Computed values

formula & symmetry & system & method & remark & result & experimental value \\
\hline
Cu2CdSnO4 & P-3m1 & +3.6% shear strain between [1-100] and [11-20] & PBEsol & doubtful & DOS near E$_{F}$ (about ±0.2 eV) 0.429 states/eV per atom & - \\
Ce$_{2}$O$_{6}$Sn & No. 164 & - & MACE-MPA-0+D3(BJ) (machine-learned potential) & - & E$_{f}$ -2.99 eV atom⁻¹ & - \\
Si$_{5}$Sn$_{2}$ & No. 74 & - & GFN1-xTB (tight binding) & doubtful: it relaxed to a cell whose proportions differ from the given one's by over 8%; without LO-TO splitting & top zone-centre optical mode 455 cm-1 & - \\
GeHf$_{2}$Si$_{3}$V$_{2}$ & No. 6 & biaxial ε$_{∥}$ = +0.8%, (001) plane & PBE & - & V/N 15.9 Å³/atom & - \\
O$_{3}$TiV & No. 161 & biaxial ε$_{∥}$ = -1%, (10$\bar{1}$0) plane & r²SCAN & - & calculated band-gap energy 0.49 eV & - \\
Cd$_{2}$MgO$_{6}$Sn$_{3}$ & No. 99 & under 3 GPa & r²SCAN & doubtful: the gap is so narrow that the bands may be inverted & effective mass of electrons 1.23 m_e & - \\
Mg$_{2}$SSe$_{6}$Si & - & 2D sheet & GLLB-SC & - & effective mass of electrons 0.41 m_e & - \\
WMoS2Se2 & - & sheet, +2.25% biaxial strain in its plane & LDA (VWN) & - & calculated band-gap energy 1.33 eV & - \\
CoCu$_{2}$Pd$_{3}$Sn$_{6}$ & No. 164 & uniaxial strain ε = -1% along [0001] & PBEsol & - & strain energy per atom 0.562 meV/atom; uniaxial normal stress (compression negative) -1.244 GPa & - \\
hexagonal La$_{2}$O$_{3}$ & No. 164 & - & r²SCAN & - & calculated band-gap energy 4.28 eV & band gap = 6.0 eV (approximate) \\
Mo$_{7}$N$_{8}$W & No. 8 & under 6 GPa & MACE-MPA-0 (machine-learned potential) & doubtful & V/N 9.8 Å³/atom & - \\
Co$_{4}$TiW & No. 216 & biaxial ε$_{∥}$ = +1.5%, (111) plane & MACE-MPA-0 (machine-learned potential) & - & V/N 12.4 Å³/atom & - \\
Ti2NiCu & P21/m & +1.5% uniaxial strain along [001] & EAM (force field) & - & V/N 14.6 Å³/atom & - \\
GeO$_{8}$SiSn$_{2}$ & No. 6 & biaxial ε$_{∥}$ = +1.5%, (001) plane & PBE & - & lattice constant a 4.622 Å; unit-cell edge length b 3.087 Å; lattice parameter c 9.110 Å; crystal density 5.955 g/cc; mean NN distance 1.922 Å; minimum first-shell distance around Si 1.767 Å & - \\
Ga$_{3}$InS$_{4}$ & No. 156 & uniaxial strain ε = -1.5% along [1$\bar{1}$00] & HSE06@PBE & - & calculated band-gap energy 2.10 eV & - \\
MoN$_{2}$W & No. 51 & uniaxial strain ε = +2% along [010] & r²SCAN & - & V/N 10.2 Å³/atom & - \\